DFT results

r2SCAN meta-GGA gives KYSiSe₂S₂ (P2₁, #4) a V/N of 26.5 A^3/atom.
r²SCAN+D3(BJ) predicts that Sb₂As₂Te₃ (Pm, #6) (pressure: 3 GPa) (remark: doubtful: the k-mesh, or the interpolation on it, may be too coarse) has an electronic density of states near the Fermi level (within about 0.4 eV) of 0.170 states/eV per atom.
MACE-MPA-0 (machine-learned potential) gives HfN (P63/mmc) (started as P63/mmc) a K_0 of 271 GPa. When HfN (Fm-3m) is measured, the bulk modulus is 260 GPa.
PBEsol+DMFT gives orthorhombic MnCoSi a largest persistent d-electron local moment in the paramagnet of 2.933 μB and a largest instantaneous d-shell moment m_inst of 3.226 μB.
HSE12s gives CoNiAlSi₂ (P2/c, #13) an electronic density of states near the Fermi level (within about 0.4 eV) of 0.160 states/eV per atom.
HSE06 hybrid DFT gives Cu2ZnSnS3Se (Cc) an electronic density of states near the Fermi level (within about 0.4 eV) of 0.128 states/eV per atom.
BEEF-vdW predicts that CdZrSi₂O₇ (C2, #5) (-4.5% strain applied along the [100] axis) (remark: doubtful) has a directionally averaged hole effective mass (harmonic mean) of 2.013 mₑ.
GLLB-SC gives 4H-ZnS (P63mc) a conduction-band effective mass of 0.20 mₑ. Experiment gives ZnS (phase not stated) an electron mass of 0.28 m_e (300 K).
mBEEF predicts that CuAlSSe (P1, #1) (ordering with P1 symmetry, 58% of pairs unlike) has a theoretical energy band gap of 2.00 eV.
DFT (PBEsol) gives Mg₃Be₂Se₂Te₃ (Imm2, #44) a Debye temperature (elastic) of 233.1 K.
r2SCAN meta-GGA gives MgHg₄SeTe₄ (R3m, #160) an enthalpy of formation of -0.36 eV atom⁻¹.
HSE06 hybrid DFT predicts that FeBiO₄ (I4₁/a, #88) (pressure: 3 GPa) (remark: doubtful: the run may have ended in a false, metastable or unconverged electronic or spin state) has a theoretical energy band gap of 0.00 eV.